Calculated properties

monoclinic HfO2 in P21/c, In on Hf's site next to S on O's site, charge +1, on the O site with 3 Hf at 2.04 to 2.14 Å, atom: S with 1 O at 1.71 Å, 1 In at 2.42 Å and 4 Hf at 2.51 to 3.32 Å, part of the defect / HSE06 ΔSCF on r²SCAN geometries (remark: such values missed their lab check, which had only other elements) / core-level S 2p binding-energy shift (relative to S on O's site at charge 0) 3.00 eV
2H-WS2 in P6_3/mmc, No. 194, Mo substituting for W paired with a H interstitial (Mo_{W}–H_{i}), 2H polytype, at the measured lattice, charge +1, atom: S with 2 W at 2.39 to 2.40 Å and 1 Mo at 2.40 Å, 2.4 Å from the defect / PBEsol ΔSCF on r²SCAN geometries (remark: such values missed their lab check, which had only other elements) / core-level S 2p binding-energy shift (relative to the perfect crystal) 0.43 eV
zinc-blende ZnS, Sc substituting for Zn (Sc_{Zn}), charge +1, atom: S with 3 Zn at 2.38 Å and 1 Sc at 2.44 Å, 2.4 Å from the defect / r²SCAN ΔSCF (remark: such values missed their lab check, which had only other elements) / core-level S 2p binding-energy shift (relative to the perfect crystal) 0.48 eV / initial-state part of the S 2p shift (relative to the perfect crystal) 0.46 eV / final-state (screening) part of the S 2p shift (relative to the perfect crystal) 0.02 eV
cubic diamond (C), O substitutional paired with a S substitutional (O_{C}–S_{C}), charge +2, atom: S with 3 C at 1.68 Å and 1 O at 2.17 Å, part of the defect / r²SCAN ΔSCF (remark: such values missed their lab check, which had only other elements; one k-point can split like atoms by about 0.3 eV) / core-level S 2p binding-energy shift (relative to S on C's site at charge +2) -2.75 eV / initial-state part of the S 2p shift (relative to S on C's site at charge +2) -3.07 eV / final-state (screening) part of the S 2p shift (relative to S on C's site at charge +2) 0.32 eV